Computed values

## SnSe2O6 (P21/c, #14), substitutional N impurity at the O site (NO), Wyckoff position 4e at (0.35, 0.65, 0.58)
HSE06 hybrid DFT results
triple donor level (3+/2+) above Ev: 0.81 eV
triple donor level (3+/2+) below Ec: 4.14 eV
double donor level (2+/1+) above Ev: 1.32 eV
double donor level (2+/1+) below Ec: 3.63 eV
donor level (1+/0) above Ev: 1.63 eV
donor level (1+/0) below Ec: 3.32 eV

## Zn2TeS (Cm, #8), Te on the Zn site (TeZn), crystallographic site 2a located at 0.23, 0, 0.75
DD-RSH-CAM results
double acceptor level (1-/2-) above Ev: 1.91 eV
double acceptor level (1-/2-) below Ec: 0.63 eV